r²SCAN predicts that H_i in a-In-Zn-O (In:Zn = 2:1) (N = 168 atoms, sample 5) (remark: a learned potential made the glass; the activation energy is too high, to judge by measurements) has a macroscopic migration barrier, highest saddle on the easiest long-range path minus deepest-site energy, q = +1 of 1.31 eV.
PBE0-D3(BJ)//ωB97X-D3(BJ) gives the gas-phase dissociative ionization e⁻ + Sr(C5Me5)2 → Sr(C5Me5) + C5Me5⁺ + 2 e⁻ (remark: not checked against measurements) a 0 K thermochemical limit for the reaction of 9.96 eV.
scalar-relativistic r2SCAN predicts that the Ru–Te pair (neutral atoms, isolated) (lowest-energy electronic state found) has an E(next) − E(lowest) for the electron configurations found at R = 1.1 Å of 0.11 eV, an E(next) − E(lowest) for the electron configurations found at R = 1.2 Å of 0.88 eV, an E(next) − E(lowest) for the electron configurations found at R = 1.3 Å of 0.17 eV, an E(next) − E(lowest) for the electron configurations found at R = 1.5 Å of 0.51 eV, an E(next) − E(lowest) for the electron configurations found at R = 1.6 Å of 0.42 eV and an E(next) − E(lowest) for the electron configurations found at R = 1.8 Å of 0.03 eV.
r²SCAN predicts that the hydrogen-carbon pair (Hᵢ–Cᵢ) in Si (charge +1, Cs symmetry, local vibrational mode: the 5th highest of 7) has a fraction of the mode's kinetic energy localized on the defect's C atom of 0.74, a fraction of the mode's kinetic energy on a Si atom 1.92 Å from the defect's C atom (larger fraction of 2 such atoms) of 0.11, a lower of the kinetic energy distribution (KED) fractions for the 2 silicon atoms 1.92 Å from the defect's carbon of 0.10, a fraction of the mode's kinetic energy localized on the defect's H atom of 0.04 and an angular deviation from ⟨110⟩ of the motion of the carbon atom in the defect of 0 deg.